Calculated properties

WC run on fcc palladium finished: Drude ħω_p (rms average over x, y and z) = 7.069 eV, bulk resistivity × MFP, directional mean = 4.290 10⁻¹⁶ Ω m² [measured: plasma energy = 6.5 eV (crystalline, Drude range up to 0.16 eV, damping 0.16 eV, optical)]